Computed values

According to r²SCAN, the (10-11) face of ilmenite CdO3Ti (thickness t = 8.7 Å) has an ionization potential of 6.4 eV.
At the DFT-LDA level, the (11-20) face of Al2AsSb (R3m) (thickness t = 6.2 Å) shows an ionization potential of 5.3 eV.